Simulation summary

Task: estimate the HISS result for Sb on Si's site in Si2N2O [Cmc21] (net spin 1 μB at charge 0 and 0 μB at charge -1) (remark: such values missed their lab check).
Answer: relaxation energy (charge 0, from the geometry of charge -1) 1.35 eV, Huang Rhys factor (charge 0, from the geometry of charge -1) 39, effective phonon energy (charge 0, along the 0/-1 configuration coordinate) 30 meV, relaxation energy (charge -1, from the geometry of charge 0) 1.47 eV, Huang Rhys factor (charge -1, from the geometry of charge 0) 38 and effective phonon energy (charge -1, along the 0/-1 configuration coordinate) 34 meV